DFT results

At the RPBE ΔSCF on r2SCAN+rVV10 geometries level, a surface Ir atom (bonded to 9 Ir, and to C of the adsorbate; 0.1 Å above the adsorbate-free surface's top heavy atom) beside intact adsorbed Ru(EtCp)2 on pristine iridium (111) substrate (coverage = 0.98/nm2) (remark: its lab check passed, but had no case like this; partly dissociated, with a bond stretched by over 18%; at best metastable, as a reacted form is lower) shows a core-level Ir 4f7/2 binding energy (from the Fermi level, calibrated to one measured line) of 60.66 eV and a core-level Ir 4f7/2 binding-energy shift (relative to the substrate's own line) of -0.14 eV.